Computed values

## ScBr2I (C2/m)
MACE-MPA-0+D3(BJ) (machine-learned potential) results
cell volume per atom: 33.2 Å³ per atom

## TaN (P-62m)
AM05 results
calculated bandgap energy: 0.00 eV
measured: band gap = 0 eV (ε, hexagonal, a metal, no gap)

## Ta5WNb2 (Imm2)
MACE-MPA-0 (machine-learned potential) results
Voigt–Reuss–Hill shear modulus: 42.33 GPa
VRH-averaged elastic modulus E: 119.1 GPa
polycrystalline Poisson's ratio ν (Hill average): 0.406
polycrystalline P-wave velocity: 4.272 km s⁻¹
transverse sound velocity vt of the polycrystalline aggregate: 1.696 km s⁻¹
elastic-constant Debye temperature TD: 218.4 K

## SnFeAg2S4 (Fmm2), +1% (001) biaxial strain
HSEsol results
maximum local spin moment: 3.426 μ_B